Ru2IrNi (No. 156) by PBE => V/N 13 Å³/atom